First-principles data

| formula | system | method | remark | initial-state O 1s core-level binding energy shift relative to the O average in the defect-free film [eV] | ΔEB(O 1s, initial state) with respect to the same site in the defect-free cell [eV] |
|---|---|---|---|---|---|
| amorphous In-Zn oxide (In:Zn = 1:3) | O atom (bonded to 1 In and 2 Zn; 3.24 Å from the defect) at an O vacancy holding one H (charge -1; as H on metal; the missing O was bonded to 1 In and 3 Zn; nearest metals Zn at 2.0 Å, Zn at 2.1 Å, Zn at 2.4 Å, In at 2.5 Å and Zn at 3.1 Å) | DFT-r2SCAN | not checked against measurements; a learned potential made the glass; it may ionize in a larger cell; metals trap two of the electrons, and in HSE06 such forms are almost never as stable as charge +1; includes a lasting rearrangement of the glass; without the cell's charged background, about 0.2 eV higher per unit of positive charge; with the core hole its sign may differ | -0.56 | -0.06 |